| crystal | space group | case | theory | remark | log10 of the solubility in Br atoms per host atom (100 °C) | log10 of the solubility in Br atoms per host atom (400 °C) | log10 of the solubility in Br atoms per host atom (800 °C) |
|---|---|---|---|---|---|---|---|
| Ni (nickel) | Fm-3m | interstitial Br, FM order, P_Br2 = 1 bar, formation of compound phases not considered | r²SCAN on rescaled RPBE geometries | not checked against measurements; the small cell strains the interstitial, raising its energy; this functional tends to overestimate metals' moments | -97.6 | -55.9 | -36.6 |
| Ni2Si (dinickel silicide) | Pnma | interstitial Br, Br kicks out one Si and occupies its site, Br2 partial pressure of 1 bar, neglecting compound formation | RPBE on rescaled r²SCAN geometries | not checked against measurements; the whole cell distorts with the interstitial, so it may depend much on the cell's size; the small cell strains the interstitial, raising its energy | -100.7 | -57.9 | -38.0 |
| Ni3Al (trinickel aluminide) | Pm-3m | interstitial Br, P_HBr = P_H2 = 1 bar, solid solution only, compounds not considered | r²SCAN+rVV10 on rescaled r²SCAN geometries | not checked against measurements; run without spin, though r2SCAN would give the crystal moments; the small cell strains the interstitial, raising its energy | -90.2 | -52.4 | -34.9 |
| TaN (tantalum nitride) | P-6m2 | interstitial Br, Br pushes one N aside and takes its lattice position, HBr/H2 atmosphere at 1 bar of each gas, barring compound formation | r²SCAN+rVV10 on rescaled r²SCAN geometries | not checked against measurements; the small cell strains the interstitial, raising its energy | -171.0 | -97.2 | -62.9 |